First-principles data

## ordered CuSnP$_{1.5}$Sb$_{0.5}$ (C2)
vdW-DF2 results
remark: doubtful: it includes the strain energy of another functional's geometry
heat of formation: 0.06 eV per atom

## ZrTi$_{4}$Co (P4/mmm), point defect $\mathrm{Hf_{Zr}}$, 1 in 4
hybrid DFT (HSE06) results
energy of substitution: 0.07 eV

## FePd3 (I4/mmm), neutral Fe-on-Pd antisite (site 3 of 3), 32-atom cell, Pd-rich
MACE-MPA-0 (machine-learned potential) results
defect formation enthalpy ΔH$_{f}$: 0.53 eV

## Sr2Au4Ga3Al (C222), Ag substituting for Au (site 3 of 3), 1 in 12
DFT-PBEsol results
density of states within about 0.4 eV of the Fermi energy: 0.437 states/eV per atom